{"compound": "Ge-doped cubic SrTiO₃ (Pm-3m) with 6.25% of the Ti sites substituted (1.0×10²¹ cm⁻³)", "system": "periodically doped with neutral impurities, r2SCAN cell parameters from before doping, excluding SOC", "method": "TASK on r²SCAN geometries", "remark": "the same calculation in HSE06 missed its lab check", "calculated change in the band gap on doping (between the host-like band edges) [eV]": 0.021}
{"compound": "Zn₂SnO₄ (P₄₁₂₂) doped with Sb on 6.25% of the Sn sites (7.7×10²⁰ cm⁻³)", "system": "periodically doped with neutral impurities, r2SCAN cell parameters from before doping, excluding SOC", "method": "TASK on r²SCAN geometries", "remark": "the same calculation in HSE06 missed its lab check", "calculated change in the band gap on doping (between the host-like band edges) [eV]": -0.092}
{"compound": "GaP (F-43m) with S on 1.56% of the P sites (3.9×10²⁰ cm⁻³)", "system": "periodic array of neutral dopants, at the undoped r2SCAN lattice, no spin-orbit coupling", "method": "r²SCAN", "remark": "the same calculation in HSE06 missed its lab check", "calculated change in the band gap on doping (between the host-like band edges) [eV]": -0.008}
{"compound": "Zn₂SnO₄ (P₄₁₂₂) doped with W on 3.12% of the Zn sites (7.7×10²⁰ cm⁻³)", "system": "charge-neutral periodic doping, site bonded to 6 oxygen atoms, cell fixed to the undoped r2SCAN lattice, dopant site symmetry 2, no spin-orbit interaction", "method": "r²SCAN", "remark": "the same calculation in HSE06 missed its lab check", "calculated change in the band gap on doping (between the host-like band edges) [eV]": -0.013}
{"compound": "heavily doped GaAs (F-43m) with 1.56% substitution of Ga by Tl ([Tl] = 3.4×10²⁰ cm⁻³)", "system": "periodically doped with neutral impurities, r2SCAN cell parameters from before doping, excluding SOC", "method": "TASK on r²SCAN geometries", "remark": "the same calculation in HSE06 missed its lab check", "calculated change in the band gap on doping (between the host-like band edges) [eV]": -0.032}
{"compound": "AlSb (F-43m) with Si on 3.12% of the Sb sites (5.4×10²⁰ cm⁻³)", "system": "periodic array of neutral dopants, at the undoped r2SCAN+rVV10 lattice, no spin-orbit coupling", "method": "TASK on r²SCAN geometries", "remark": "the same calculation in HSE06 missed its lab check", "calculated change in the band gap on doping (between the host-like band edges) [eV]": -0.038}
{"compound": "F-43m AlAs with [Be_Al] = 1.4×10²¹ cm⁻³ (6.25% of Al sites)", "system": "periodically doped with neutral impurities, r2SCAN cell parameters from before doping, excluding SOC", "method": "HSE06 on r²SCAN geometries", "remark": "this method missed its lab check", "calculated change in the band gap on doping (between the host-like band edges) [eV]": -0.046}
{"compound": "Tc-substituted 2H-WS₂ (P63/mmc, 4.17% of W replaced, N_Tc = 7.7×10²⁰ cm⁻³)", "system": "bulk, neutral dopants in a periodic supercell, pristine r2SCAN+rVV10 lattice constants, C2v site symmetry, SOC neglected", "method": "TASK on r²SCAN+rVV10 geometries", "remark": "not checked against measurements; another form is close in energy, and other methods may prefer it; other states lie between the host-like edges", "calculated change in the band gap on doping (between the host-like band edges) [eV]": 0.041}
{"compound": "F-43m BP with [Ge_P] = 2.7×10²¹ cm⁻³ (6.25% of P sites)", "system": "periodically doped with neutral impurities, r2SCAN cell parameters from before doping, excluding SOC", "method": "LAK on r²SCAN geometries", "remark": "the same calculation in HSE06 missed its lab check", "calculated change in the band gap on doping (between the host-like band edges) [eV]": -0.180}
{"compound": "hexagonal wurtzite CdS (P6₃mc) containing 2.8×10²⁰ Al per cm³ on Cd sites, 1.39% of them", "system": "periodically repeated neutral impurity, at the pure host's r2SCAN+rVV10 lattice constants, SOC not included", "method": "TASK on r²SCAN geometries", "remark": "the same calculation in HSE06 missed its lab check", "calculated change in the band gap on doping (between the host-like band edges) [eV]": -0.019}
{"compound": "F-43m BAs with [C_As] = 2.3×10²¹ cm⁻³ (6.25% of As sites)", "system": "periodically doped with neutral impurities, r2SCAN cell parameters from before doping, excluding SOC", "method": "TASK on r²SCAN geometries", "remark": "the same calculation in HSE06 missed its lab check", "calculated change in the band gap on doping (between the host-like band edges) [eV]": 0.012}
{"compound": "F-43m AlAs with [C_As] = 1.4×10²¹ cm⁻³ (6.25% of As sites)", "system": "periodically doped with neutral impurities, r2SCAN cell parameters from before doping, excluding SOC", "method": "LAK on r²SCAN geometries", "remark": "the same calculation in HSE06 missed its lab check", "calculated change in the band gap on doping (between the host-like band edges) [eV]": -0.084}
{"compound": "F-43m BP with [O_P] = 2.7×10²¹ cm⁻³ (6.25% of P sites)", "system": "periodic impurity array (q = 0), undoped r2SCAN latt. params., site sym. 3m, w/o SOC", "method": "LAK on r²SCAN geometries", "remark": "not checked against measurements; other states lie between the host-like edges", "calculated change in the band gap on doping (between the host-like band edges) [eV]": 0.268}
{"compound": "heavily doped ZnSe (F-43m) with 1.56% substitution of Zn by Li ([Li] = 3.4×10²⁰ cm⁻³)", "system": "periodically doped with neutral impurities, r2SCAN cell parameters from before doping, excluding SOC", "method": "r²SCAN", "remark": "the same calculation in HSE06 missed its lab check", "calculated change in the band gap on doping (between the host-like band edges) [eV]": 0.019}
{"compound": "3C polytype of SiC (F-43m) with indium substituting for 3.7% of the carbon at a dopant density of 1.8×10²¹ cm⁻³", "system": "periodically doped with neutral impurities, r2SCAN cell parameters from before doping, excluding SOC", "method": "LAK on r²SCAN geometries", "remark": "the same calculation in HSE06 missed its lab check", "calculated change in the band gap on doping (between the host-like band edges) [eV]": 0.202}
{"compound": "F-43m ZnSe with [In_Zn] = 1.4×10²¹ cm⁻³ (6.25% of Zn sites)", "system": "periodically doped with neutral impurities, r2SCAN cell parameters from before doping, excluding SOC", "method": "r²SCAN", "remark": "not checked against measurements; its carriers are neither clearly free nor bound", "calculated change in the band gap on doping (between the host-like band edges) [eV]": -0.214}